Calculated properties

According to r2SCAN-D4/SMD//B3LYP-D4 with 12 explicit outer waters, the aqueous equilibrium [Ce(C6H6O7)(H2O)5]²⁺ ⇌ [Ce(C6H5O7)(H2O)5]⁺ + H⁺ (ligand, in any protonation state: citrate) (remark: the same calculation in ωB97M-V/SMD missed its lab check; the method's mean absolute error on like measurements is 2.6 log units) has a pK_a at 25 °C of -2.3.

According to RPBE on r2SCAN geometries, tantalum substituting for aluminum in platinum dialuminide (PtAl2) (Fm-3m) (rich limits from the elemental reference phases or the onset of spontaneous vacancy formation, neglecting secondary compound phases) (remark: not checked against measurements) has a solution energy of Ta under Pt-rich conditions, relative to bulk Ta of 0.07 eV and a solution energy of Ta under Al-rich conditions, relative to bulk Ta of 1.39 eV.

At the DFT-HSE06 level, Hf on La's site in hexagonal La2O3 (P-3m1) (net spin 0 μB at charge +1 and 1 μB at charge 0, in a metastable form at charge +1) (remark: a lower state was found; one charge is never the lowest (negative U)) shows a generalised configuration coordinate offset ΔQ between the +1 and 0 charge states of 2.90 amu^½ Å and a maximum displacement of any atom between the q = +1 and q = 0 geometries of 0.11 Å.

At the ωB97M-V/C-PCM//B3LYP-D4 level, the aqueous cleavage of the Zr-O bond of Zr(OH)3-OZr(OH)3 (a cluster model of ZrO2) by F⁻ (no further explicit waters, etchant at 1 mol/L, a path on which the metal first binds the new group) (remark: this method missed its lab check; the metal has fewer neighbors than in many solids, so may react far more easily than its film; the metal may hold too few waters; with so few waters the barrier may be far off; ωB97M-V's barriers on metals are below measured ones; forms with a further bridge, which can be much lower, were left out) shows a Gibbs free energy barrier at 25 °C (largest rise from the reactants or any preceding minimum) of 122.8 kJ/mol and a log10 k (Eyring, per bond, k in s⁻¹, 25 °C, 1 M etchant) of -8.7.

At the DFT-HSE06 level, magnesium substituting for tin in cassiterite (tin dioxide) (total spin moment of 1 μB in the -1 charge state and 0 μB in the -2 charge state) (remark: such values missed their lab check) shows an energy released on relaxing charge state -1 from the equilibrium geometry of charge state -2 to its own of 0.78 eV, a Huang-Rhys parameter for charge state -1, from the relaxed geometry of charge state -2 of 22, an effective phonon energy ħΩ in charge state -1, along the -1/-2 configuration coordinate of 27 meV, an energy released on relaxing charge state -2 from the equilibrium geometry of charge state -1 to its own of 1.29 eV, a Huang-Rhys parameter for charge state -2, from the relaxed geometry of charge state -1 of 34 and an effective phonon energy ħΩ in charge state -2, along the -1/-2 configuration coordinate of 33 meV.

According to rev-vdW-DF2, adsorbed ScI3 on Al3Sc(111) (mixed Al/Sc termination, 10.3 Sc/nm² preadsorbed) (supercell area of 1.16 nm²) (remark: an adsorbed state may be short-lived; it may split as it lands) has a net adsorbate charge (Bader partitioning of the electron density) of -1.00 e, a work function change upon adsorption, ΔΦ of 0.42 eV and a maximum harmonic vibrational wavenumber of the adsorbate of 196 cm⁻¹.

According to RPBE ΔSCF on r2SCAN+rVV10 geometries, a Cl atom (in Cl4Nb; bonded to Nb) of reacted NbCl5 (split into Cl4Nb (on Ir and O) and Cl (on Ir)) on Ir(111)-(2×2) with 0.25 ML of O in fcc sites (adsorbed at a surface density of 0.98 × 10¹⁴ per cm²) (remark: its lab check passed, but had no case like this; other products may be lower) has a Cl 2p3/2 binding energy (referenced to the Fermi level, calibrated to one measured line) of 197.63 eV.

At the DFT-PBEsol level, ZB Al0.75Sc0.25N containing 4.17% magnesium and 4.17% zirconium (cation basis) (relaxed lattice parameters and positions (zero stress), one Al32Sc12Zr2Mg2N48 SQS, no configurational averaging) (remark: not checked against measurements) shows a unit-cell edge length a of 4.532 Å.

According to r2SCAN ΔSCF, an In atom (neighbours O at 2.04, 2.20, 2.21, 2.35 and 2.43 Å; H at 1.89 Å; nearest metal Zn at 3.18 Å; 1.89 Å from the defect) at an O vacancy with one H 3.7 Å away (charge +1; as H on metal; the missing O was bonded to 3 In and 1 Zn; the metals nearest to the vacant site are Zn at 1.6 Å, In at 2.1 Å, In at 2.6 Å, Zn at 3.0 Å and In at 3.0 Å) in amorphous In-Ga-Zn oxide (In:Ga:Zn = 5:1:3) (remark: not checked against measurements; a learned potential made the glass; without the cell's charged background, about 0.2 eV higher per unit of positive charge) has an In 3d core-level shift (CLS) from the mean In binding energy in the pristine film of 0.15 eV.

At the r2SCAN+rVV10 level, the band of the rock of CH3 bonded to N (the 3rd highest in wavenumber of 4 such; one mode per cell) at the reacting site after the step SiMe3(NMe2) → SiMe3* + NMe2* on bare Ge(100), with buckled dimers (p(2×2)) (1.3 nm² cell) (remark: not checked against measurements; the product may have lower forms) shows an IR intensity per cell with the field normal to the surface of 0.0 km/mol.

According to ωB97X-D3(BJ), gaseous Co(cyclo[C(CHCH3)CHCHCHCH])(EtCp) has a molecular dipole moment of 0.95 D.

At the rev-vdW-DF2 level, the reaction Rh(acac)(cod)* + O* → Rh(cyclo[CCH2CH2CHCHCH2CH2CH])(acac)* + OH* on Rh(211) (acac: acetylacetonate, cod: 1,5-cyclooctadiene) (remark: this method missed its lab check) shows a transition-state energy relative to the separately adsorbed reactants of 1.27 eV.